Calculated properties

PtNiAl (P3m1) by PET-OMat-S (machine-learned potential) => arithmetic mean of the Voigt and Reuss shear moduli 59.46 GPa, Hill Young's modulus EH 160.0 GPa, C11 243.6 GPa, C12 129.5 GPa, C13 120.1 GPa, C33 334.0 GPa
PdCoFe2 (P4/mmm, No. 123), -1.5% isotropic strain within the (001) plane by PET-OMat-S (machine-learned potential) => strain energy per atom 1.987 meV atom⁻¹, mean in-plane stress σ∥ (positive = tensile) -1.578 GPa